Simulation summary

Al$_{3}$InGaAs$_{5}$ (Pm) by SCAN (remark: doubtful: it includes the strain energy of another functional's geometry) → mixing enthalpy with respect to R3m In$_{4}$GaAs$_{5}$ and R3m Al$_{4}$GaAs$_{5}$ 6.467 meV per atom